Br₆Li₂Pt (space group P3̄1m), sheet, number of layers: 1; HSE06+D3; theoretical smallest direct gap: 3.219 eV
Fe₇Ga₃ (space group C2/m); DFT (r2SCAN); net magnetic moment: 1.73 μB/atom